{"formula": "CaMgH4", "sg": "P21/m", "case": "-1.5% biaxial strain in the (010) plane", "xc": "DFT-PBE", "distance from magnesium to the furthest atom in its first coordination sphere [Å]": 2.147, "ε⊥ (normal to the (010) plane) [%]": 0.908}
{"formula": "ClCuMgP", "sg": "Pmm2", "case": "under 3 GPa", "xc": "DFT-PBE", "distance from magnesium to the furthest atom in its first coordination sphere [Å]": 2.450, "relative volume change [%]": -8.500}